## silicon-doped HfO2, orthorhombic, space group Pbcn (No. 60), 6.25% cation-site doping, +3% biaxial strain relative to the polar phase's (001) plane, lowest-energy orientation for this phase, one Hf30Si2O64 SQS cell
r2SCAN+rVV10 results
cell volume divided by the number of cation sites: 34.36 Å^3
average in-plane stress (positive = tensile, negative = compressive): 1.4 GPa

## Ti-doped monoclinic ZrO2 (P21/c) with 6.25% of cation sites substituted, +3% biaxial strain relative to the polar phase's (111) plane, lowest-energy orientation for this phase, one Zr30Ti2O64 SQS cell
r2SCAN+rVV10 results
cell volume divided by the number of cation sites: 34.06 Å^3
average in-plane stress (positive = tensile, negative = compressive): 1.0 GPa